Calculated properties

DFT-r2SCAN predicts that a Ca2RuZn3(11-23) slab [No. 166] has a surface energy γ of 1.0 J m⁻². DFT-r2SCAN gives a PdRh3(101) slab [No. 123] a surface energy γ of 2.3 J m⁻². DFT-r2SCAN gives a CsCl-type MgPd(110) slab [No. 221] a surface energy γ of 1.2 J m⁻². DFT-r2SCAN gives the (120) facet of Na3VO4 (trisodium vanadate) [No. 31] a surface energy γ of 0.4 J m⁻². DFT-r2SCAN gives a Ba4Cu2O9Sc2(100) slab [No. 47] a surface energy γ of 1.0 J m⁻². DFT-r2SCAN predicts that a C2NbV3(031) slab [No. 74] has a surface energy γ of 2.9 J m⁻². r²SCAN+rVV10 gives the (011) surface of Cu2MgO3 [Pmmn] (remark: may be polar) a surface energy γ of 1.2 J m⁻². DFT-r2SCAN predicts that a Ga3IrTi2(11-20) slab [No. 194] has a surface energy γ of 1.7 J m⁻².